## RbAu2Br5Cl2 [C2/c]
r2SCAN+rVV10 results
density: 5.17 g/cm³
energy above competing phases: 40 meV/atom
cohesive energy: 2.49 eV/atom

## CuSnF8 [C2/m]
optB86b-vdW results
density: 4.34 g/cm³
energy above competing phases: 67 meV/atom

## TiNb4Si3 [I4/mcm]
r2SCAN results
density: 6.60 g/cm³
energy above competing phases: -50 meV/atom
cohesive energy: 6.35 eV/atom
states at Fermi level: 0.26 per eV per atom

## L21 Rh2MnPb
r2SCAN results
density: 12.10 g/cm³
energy above competing phases: 0 meV/atom
cohesive energy: 4.52 eV/atom
states at Fermi level: 0.32 per eV per atom

## Li8Hg3S6 [C2]
r2SCAN+rVV10 results
density: 4.53 g/cm³
energy above competing phases: 43 meV/atom
cohesive energy: 3.06 eV/atom

## KIrS2 [P-3m1]
PBE results
density: 5.91 g/cm³
energy above competing phases: 9 meV/atom
cohesive energy: 4.29 eV/atom

## MnGe2 [I4/mcm]
r2SCAN results
density: 7.29 g/cm³
cohesive energy: 3.59 eV/atom
states at Fermi level: 0.455 per eV per atom

## Zr2Re3Os [P63/mmc]
PBE results
density: 14.83 g/cm³
cohesive energy: 7.78 eV/atom
states at Fermi level: 0.89 per eV per atom

## HfMnIr2 [Pmmm]
r2SCAN results
density: 16.30 g/cm³
energy above competing phases: 36 meV/atom
cohesive energy: 6.75 eV/atom
states at Fermi level: 0.27 per eV per atom

## Ta7HgS2 [P4/mmm]
r2SCAN+rVV10 results
density: 13.69 g/cm³
energy above competing phases: 39 meV/atom
cohesive energy: 6.94 eV/atom
states at Fermi level: 0.58 per eV per atom

## EuTcH8 [P4/nnc]
r2SCAN results
density: 4.96 g/cm³
energy above competing phases: 78 meV/atom
cohesive energy: 2.90 eV/atom
states at Fermi level: 0.34 per eV per atom

## rubidium tetrachloroferrate(III) [Amm2]
r2SCAN+U+rVV10 results
density: 2.77 g/cm³